{"formula": "(101)-oriented α-cristobalite SiO2 with 4.9 single surface silanol groups per square nanometer", "case": "etch step (*NH)SiF2(CH3) + HF(g) → *NH2 + SiF3(CH3)(g) (HF breaking the last Si-N back bond), supercell cross-section 1.63 nm²", "xc": "HSE06-D3(BJ)//r2SCAN+rVV10", "remark": "not checked against measurements", "adsorption energy before reaction (negative if bound) [eV]": -0.49, "reaction energy (from the separated reactants to the separated products) [eV]": -0.43, "reaction energy (from the separated reactants to the separated products, at the best site found) [eV]": -0.54, "reaction energy (from the separated reactants to the adsorbed products, before desorption) [eV]": -0.94, "desorption energy of the gaseous product [eV]": 0.51}